Simulation summary

formula, symmetry, system, method, result
V2Mn, No. 139, -, HISS, DOS within ~0.2 eV of EF 0.343 states/eV per atom; mean Fermi speed 5.838 10⁵ m/s
TiPdNiSn, No. 216, -, BLYP, DOS within ~0.2 eV of EF 0.650 states/eV per atom; mean Fermi speed 3.286 10⁵ m/s
MoNi2Al, No. 123, +1.5% shear strain between [110] and [001], SCAN+rVV10, DOS within ~0.2 eV of EF 0.760 states/eV per atom; mean Fermi speed 3.834 10⁵ m/s; energy relative to the unstrained structure 1.343 meV/atom; σ_shear 2.383 GPa
VS2, R3m, "-3.6% uniaxial strain along [1-100], other dimensions held", PBEsol+SOC, DOS within ~0.2 eV of EF 0.682 states/eV per atom; largest single-site spin moment (m_max) 0.550 μB; highest atom-resolved orbital moment mL in absolute value 0.001 μB